Neutral v$_{Pt}$ (site 3 of 4) in Pt$_9$Cu$_2$In (P4/mmm, no. 123) (24-atom simulation cell, with respect to the elemental phases) was studied in GGA-PBEsol, where its formation enthalpy equals 1.73 eV.